DFT results

Task: estimate the dielectric-dependent range-separated hybrid r2SCAN result for Nb interstitial within a freestanding 2H-WS2 monolayer.
Answer: charge state with the lowest formation energy at midgap EF 0.00 e, upper end of the range of stable charges 1 e and most negative stable charge state -1 e